Calculated properties

At the rVV10 level, Ru2Co2Ni (space group P2/m) (remark: doubtful: it includes the strain energy of another functional's geometry) shows an energy of mixing from Ru2Co3 and Ru2Ni3 in the R-3m structure of -0.106 meV/atom.